HSE06 predicts that Au4In7Sb (P-43m) has a ΔEf of -0.2 eV/atom.

PET-MAD-S 1.6 (machine-learned potential) predicts that TaAlRu3 (Cmcm) has a ΔEf of -0.5 eV/atom.

PBEsol gives In4GaAsSb4 (Imm2) a ΔEf of -0.1 eV/atom.

r2SCAN+D3(BJ)-ATM+SOC predicts that BeCdZn2Se4 (R3m) has a ΔEf of -0.8 eV/atom.

r²SCAN gives PtRh4Au4 (I4/mmm) a ΔEf of 0.1 eV/atom.

rVV10 predicts that Hf3Te5Se (R3) has a ΔEf of -0.8 eV/atom.

PBEsol predicts that ZrCrN (P4/nmm) has a ΔEf of -1.2 eV/atom.

r²SCAN predicts that CuAgHgSiSeTe3 (P1) has a ΔEf of -0.2 eV/atom.